Computed values

Formula, Symmetry, Theory, Magnetisation [T]
CuCaCl4, "P2_1/c, monoclinic", r2SCAN+U+rVV10, 0.081